formula, space group, system, theory, result
Y4Zr3O12, No. 2, (01-2) surface, r2SCAN+rVV10, surface energy 1.17 J/m²
VO, Pmmn, -, r2SCAN+U with independent particles and r2SCAN+U's gap, spread of the onset of absorption between polarisations 0.19 eV; electronic permittivity by independent particles 5.81; absorption coefficient at 589 nm 0.00 per μm; limiting solar efficiency of a film 50 nm thick 1.7 %
Ag2CdSiSe3S, No. 1, -, r2SCAN meta-GGA, volume 24.7 Å³ per atom
LaIrSi, No. 198, -, r2SCAN meta-GGA, magnetic moment 0.00 μB per atom